First-principles data

LAK on r2SCAN geometries predicts that an O atom (bonded to 3 In and 1 Ga; 3.98 Å from the defect) at interstitial H (charge -1; as a hydroxyl; nearest metals Ga at 2.4 Å, In at 2.6 Å, Ga at 2.8 Å, In at 3.0 Å and In at 3.1 Å) in amorphous In-Ga oxide (In:Ga = 2:1) (remark: such values missed their lab check; a learned potential made the glass; metals trap two of the electrons, and in HSE06 such forms are almost never as stable as charge +1) has a quadrupole coupling C_Q of ¹⁷O of 2.36 MHz.
r2SCAN gives an O atom (neighbours Ga at 1.83 Å (which has 4 O), Zn at 2.04 Å (4 O), Zn at 2.08 Å (4 O), Zn at 2.23 Å (5 O); 3.88 Å from the defect) at an O vacancy (charge +2; the missing O was bonded to 4 Zn; nearest metals Zn at 1.6 Å, Zn at 1.9 Å, Zn at 2.2 Å, Zn at 2.5 Å and Zn at 3.1 Å) in amorphous Ga-Zn-O with Ga:Zn = 1:5 (remark: such values missed their lab check; a learned potential made the glass; includes a lasting rearrangement of the glass; the sign means little, as η is near 1) a quadrupole coupling C_Q of ¹⁷O of 2.80 MHz and a field-gradient asymmetry η of 0.94.
HSE06 on r2SCAN geometries gives an O atom (bonded to 3 In and 1 Zn; 2.58 Å from the defect) at an O vacancy with one H 2.1 Å away (charge -1; as H on metal; the missing O was bonded to 3 In and 1 Zn; the metals nearest to the vacant site are In at 1.6 Å, In at 1.8 Å, Zn at 2.4 Å, In at 2.8 Å and In at 3.5 Å) in amorphous In-Ga-Zn oxide (In:Ga:Zn = 10:1:1) (remark: such values missed their lab check; a learned potential made the glass; it may ionize in a larger cell; metals trap two of the electrons, and in HSE06 such forms are almost never as stable as charge +1) a quadrupole coupling C_Q of ¹⁷O of -2.97 MHz.
HSE06 on r2SCAN geometries predicts that an O atom (bonded to 4 Zn at 1.96 to 2.04 Å) (the higher in coupling of 2 such) in amorphous In-Zn-O with In:Zn = 1:5 (non-defective cell, melt-quench realization 5) (remark: such values missed their lab check; a learned potential made the glass) has a quadrupole coupling C_Q of ¹⁷O of -2.62 MHz.
HSE06 on r2SCAN geometries gives an O atom (bonded to 1 In, 1 Ga and 1 Zn; 3.24 Å from the defect) at an O vacancy with one H 3.2 Å away (charge -1; as H on metal; the missing O was bonded to 2 In, 1 Ga and 1 Zn; the metals nearest to the vacant site are Ga at 1.5 Å, In at 1.9 Å, In at 2.1 Å, Ga at 3.7 Å and In at 3.8 Å) in amorphous mixed oxide of indium, gallium and zinc in the atomic proportions 4:1:1 (remark: such values missed their lab check; a learned potential made the glass; it may ionize in a larger cell; metals trap two of the electrons, and in HSE06 such forms are almost never as stable as charge +1; includes a lasting rearrangement of the glass) a quadrupole coupling C_Q of ¹⁷O of 5.80 MHz.
HSE06 on r2SCAN geometries gives an O atom (bonded to 3 In and 1 Ga at 2.03 to 2.26 Å) in amorphous In-Ga-Zn oxide (In:Ga:Zn = 3:1:1) (defect-free, quenched sample 6) (remark: such values missed their lab check; a learned potential made the glass) a quadrupole coupling C_Q of ¹⁷O of -1.37 MHz.
LAK on r2SCAN geometries gives an O atom (bonded to 1 In and 2 Ga; 3.81 Å from the defect) at interstitial H (charge -1; as a hydroxyl; nearest metals In at 2.7 Å, In at 2.9 Å, Ga at 3.1 Å, Ga at 3.2 Å and In at 3.2 Å) in amorphous mixed oxide of indium, gallium and zinc in the atomic proportions 1:2:1 (remark: such values missed their lab check; a learned potential made the glass; metals trap two of the electrons, and in HSE06 such forms are almost never as stable as charge +1; includes a lasting rearrangement of the glass) a quadrupole coupling C_Q of ¹⁷O of 4.33 MHz.
HSE06 on r2SCAN geometries gives an O atom (bonded to 2 Ga; 3.01 Å from the defect) at interstitial H (charge -1; as H on metal; nearest metals Ga at 1.6 Å, Ga at 2.7 Å, Zn at 3.0 Å, Zn at 3.0 Å and Ga at 3.1 Å) in amorphous Ga-Zn-O with Ga:Zn = 2:1 (remark: such values missed their lab check; a learned potential made the glass; usually not the lowest form at this charge) a quadrupole coupling C_Q of ¹⁷O of 5.42 MHz.
r2SCAN predicts that an O atom (bonded to 2 Ga and 1 Zn at 1.84 to 1.99 Å) in amorphous In-Ga-Zn oxide (In:Ga:Zn = 1:3:6) (defect-free, quenched sample 7) (remark: such values missed their lab check; a learned potential made the glass) has a quadrupole coupling C_Q of ¹⁷O of 5.18 MHz and a field-gradient asymmetry η of 0.23.
r2SCAN gives an O atom (bonded to 1 In and 2 Ga at 1.91 to 2.16 Å) in amorphous In-Ga-O with In:Ga = 1:5 (non-defective cell, melt-quench realization 8) (remark: such values missed their lab check; a learned potential made the glass) a quadrupole coupling C_Q of ¹⁷O of 5.33 MHz and a field-gradient asymmetry η of 0.36.
r2SCAN predicts that an O atom (bonded to 1 In, 1 Ga and 1 Zn; to 2 In, 1 Ga and 1 Zn without the defect; 3.22 Å from the defect) at an O vacancy (charge +2; the missing O was bonded to 2 In and 2 Zn; nearest metals In at 2.2 Å, Zn at 2.5 Å, Zn at 2.5 Å, Zn at 2.9 Å and Zn at 3.2 Å) in amorphous mixed oxide of indium, gallium and zinc in the atomic proportions 5:1:6 (remark: such values missed their lab check; a learned potential made the glass; includes a lasting rearrangement of the glass) has a quadrupole coupling C_Q of ¹⁷O of 5.48 MHz and a field-gradient asymmetry η of 0.55.
HSE06 on r2SCAN geometries gives an O atom (bonded to 2 In and 2 Zn at 2.00 to 2.13 Å) in amorphous In-Zn-O with In:Zn = 2:1 (non-defective cell, melt-quench realization 8) (remark: such values missed their lab check; a learned potential made the glass) a quadrupole coupling C_Q of ¹⁷O of -2.87 MHz.
LAK on r2SCAN geometries gives an O atom (bonded to 2 Ga and 1 Zn; 2.56 Å from the defect) at interstitial H (charge -1; as H on metal; nearest metals Ga at 1.7 Å, Zn at 1.8 Å, Ga at 2.8 Å, Ga at 3.0 Å and Ga at 3.1 Å) in amorphous mixed oxide of indium, gallium and zinc in the atomic proportions 1:4:1 (remark: such values missed their lab check; a learned potential made the glass; usually not the lowest form at this charge; the sign means little, as η is near 1) a quadrupole coupling C_Q of ¹⁷O of 4.88 MHz.
r2SCAN predicts that an O atom (bonded to 3 Ga; 3.42 Å from the defect) at an O vacancy (charge +2; the missing O was bonded to 3 Ga; nearest metals Ga at 2.1 Å, Ga at 2.6 Å, Ga at 2.7 Å, Ga at 2.9 Å and Ga at 3.8 Å) in amorphous Ga-Zn oxide (Ga:Zn = 5:1) (remark: such values missed their lab check; a learned potential made the glass; includes a lasting rearrangement of the glass) has a quadrupole coupling C_Q of ¹⁷O of 6.84 MHz and a field-gradient asymmetry η of 0.25.
LAK on r2SCAN geometries gives an O atom (bonded to 2 In, 1 Ga and 1 Zn; to 2 In and 1 Ga without the defect; 3.22 Å from the defect) at an O vacancy holding one H (charge +1; as H on metal; the missing O was bonded to 1 In, 1 Ga and 2 Zn; nearest metals Ga at 1.9 Å, Zn at 2.3 Å, In at 2.5 Å, Zn at 2.6 Å and Ga at 3.2 Å) in amorphous In-Ga-Zn oxide (In:Ga:Zn = 3:2:1) (remark: such values missed their lab check; a learned potential made the glass; includes a lasting rearrangement of the glass) a quadrupole coupling C_Q of ¹⁷O of -1.73 MHz.
r2SCAN predicts that an O atom (bonded to 3 In; 2.92 Å from the defect) at an O vacancy holding one H (charge -1; as H on metal; the missing O was bonded to 3 In and 1 Ga; nearest metals Ga at 1.8 Å, In at 2.2 Å, In at 2.4 Å, In at 2.5 Å and Ga at 3.4 Å) in amorphous mixed oxide of indium, gallium and zinc in the atomic proportions 2:1:2 (remark: such values missed their lab check; a learned potential made the glass; it may ionize in a larger cell; metals trap two of the electrons, and in HSE06 such forms are almost never as stable as charge +1) has a quadrupole coupling C_Q of ¹⁷O of 5.85 MHz and a field-gradient asymmetry η of 0.14.